First-principles data

r²SCAN predicts that a (130)-oriented orthorhombic BaSO4 surface [Cmcm, orthorhombic] (remark: perhaps lowered by a distortion) has a surface energy γ of 0.46 J m-2. r²SCAN gives the (110) surface of BeSeO4 [I-4] (remark: may be polar) a surface energy γ of 0.92 J m-2. r²SCAN gives the (201) surface of orthorhombic TiNiSi [Pnma] (no spin) a surface energy γ of 2.62 J m-2. r²SCAN gives a (100)-oriented cubic MnCo3 surface [Fm-3m, cubic] a surface energy γ of 2.46 J m-2. r²SCAN predicts that a (110)-oriented tetragonal BaSb2Te4 surface [I-42d, tetragonal] (remark: perhaps lowered by a distortion) has a surface energy γ of 0.23 J m-2. r2SCAN+rVV10 predicts that the (10-11) surface of Sc4Zr5S9 [P-6m2] has a surface energy γ of 1.56 J m-2. r²SCAN predicts that a (001)-oriented tetragonal MgTi4Fe2 surface [I4/mmm, tetragonal] has a surface energy γ of 1.67 J m-2. PBEsol predicts that a (104)-oriented orthorhombic Mn9FeZnAl4B10 surface [Amm2, orthorhombic] has a surface energy γ of 2.54 J m-2.